First-principles data

(110) MnFe₃PtNi₃ surface in P4mm, 3.7 Å film
functional: GGA-PBEsol
magnetic moment: 1.90 μ_B/atom

(11-20) ZrTa₂WC₄ surface in R3m, 4.7 Å film
functional: HSE06
workfunction: 4.00 eV

(11-20) CoNiCu₄ surface in R-3m, 3.8 Å film
functional: GGA-PBEsol
nearest-neighbor distance averaged over all atoms: 2.349 Å
z_max − z_min of the slab's atomic positions: 2.314 Å
minimum interatomic distance: 2.346 Å

(110) Y₅Ru₄Ni surface in P4/mmm, 4.8 Å film
functional: r2SCAN+rVV10
γ_surf: 1.57 J/m^2